Simulation summary

An In atom (bonded to 5 O; 3.40 Å from the defect) at interstitial H (charge -1; as H on metal; nearest metals Zn at 1.6 Å, Zn at 2.0 Å, Zn at 2.6 Å, Ga at 3.1 Å and Ga at 3.2 Å) in a-InGaZnO4 (low density, 5.53 g/cc) was studied in HSE06 on r2SCAN geometries (remark: such values missed their lab check, which had only other elements; a learned potential made the glass; usually not the lowest form at this charge), where its quadrupole coupling C_Q of ¹¹⁵In equals 125 MHz.